Simulation summary

With RPBE ΔSCF on r2SCAN+rVV10 geometries, we obtain for a surface Ru atom (bonded to H, 6 Al and 4 Ru, and to Al of the adsorbate; 0.1 Å above the adsorbate-free surface's top heavy atom) beside intact adsorbed AlHMe2 on clean (110) surface of RuAl (coverage 1.00 per nm²) (remark: its lab check passed, but had no case like this; partly dissociated, with a bond stretched by over 18%; at best metastable, as a reacted form is lower) a core-level Ru 3d5/2 binding-energy shift (relative to the substrate's own line) of 0.27 eV.